Simulation summary

According to DFT-PBEsol, RhSbV in F-43m has a volume of 18.0 Å³ per atom.
According to r2SCAN+D3(BJ), an isolated sheet of NiPd3Se8 in C2/m (layer count 2) has a density of states within about 0.2 eV of the Fermi energy of 0.410 states/eV per atom.
According to rVV10+SOC, a (001) slab of CrS3Th in Pnma (5.8 Å thick film) (remark: not the ground state; doubtful: it includes the strain energy of another functional's geometry) has a surface energy per unit area of 0.73 J/m^2.
At the HSE06+D3(BJ) level, a neutral platinum-site vacancy (site 1 of 2) in Pt2Se10Ta2Ti in P1 (30-atom host supercell, chemical potentials taken from the elemental phases) (remark: doubtful: it includes the strain energy of another functional's geometry) shows a ΔEf of 2.88 eV.
According to DFT (r2SCAN), a (010) slab of IrSi2Ti2 in C2/m (7.7 Å thick film) has a mean NN distance of 2.418 angstrom, a z_max − z_min of the slab's atomic positions of 6.822 angstrom and a min. internuclear distance of 2.279 angstrom.
At the DFT (r2SCAN) level, FeB (iron monoboride) in Pnma shows a magnetic moment per atom of 0.89 Bohr magnetons per atom. Experiment gives it a saturation moment per atom of 0.56 μB (FeB type, bulk magnetic measurements).
According to MACE-MPA-0 (machine-learned potential), Ta5Fe in P4/mmm has an E_f of -0.04 eV/atom.
At the hybrid DFT (HSE06) level, Hf substituting for Ca (site 2 of 3) in SrCa5Mg4 in P4/mmm (1 in 20) shows a density of states within about 0.4 eV of the Fermi energy of 0.758 states/eV per atom.